CaFe2(PO4)2 (space group P21/c) | r²SCAN+U | computed least direct gap: 3.42 eV
CuCd2AlTe4 (space group I-42m) | HSE06 | computed least direct gap: 1.79 eV | computed band gap with spin-orbit coupling: 1.52 eV
NaCaAs (space group P4/nmm) | HSE06 | computed least direct gap: 1.92 eV | computed band gap with spin-orbit coupling: 1.70 eV
InTe2 (space group C2/m) | HSE06 | computed least direct gap: 0.09 eV